Within r2SCAN+D4, Ba4BiTe2Br [I4/mmm] (remark: doubtful) is found to have a low-frequency dielectric constant of 13. Ba₂SrCl₆ [P-62m, #189] (under +1.5% shear between [1-100] and [0001]) was studied in r2SCAN meta-GGA, where its low-frequency dielectric constant equals 10.